Simulation summary

We ran r2SCAN on r2SCAN+rVV10 geometries on an O atom (bonded to C, and to Hf of the surface) of intact adsorbed CO2 on HfO₂(001) (monoclinic, fluorinated, bridging F: 7.6 nm⁻²) (surface coverage 0.95 nm⁻²) (remark: one of several forms of this termination; the surface is metastable, as it has a lower form) and found that its ground-state partial charge on O from Bader analysis is -1.17 e, its net Bader charge of the core-ionized oxygen atom, core-hole charge included is -0.65 e and its Bader electrons gained by the adsorbate upon core-hole creation (overestimates the charge transfer) is 0.13.